First-principles data

Compound	Symmetry	Functional	Result
BaPtAu2	Cmcm	PBE	magnetic moment per atom 0.00 μ_B/atom
In2 Ni3 Se2	R-3m	r2SCAN+rVV10	formation energy -0.37 eV/atom
Al1 Cl2 Ga1 I2	C2	r2SCAN+D4	volume 34.0 Å³/atom
GaGeTe (gallium germanium telluride)	P-3m1	r2SCAN+rVV10	formation energy -0.26 eV/atom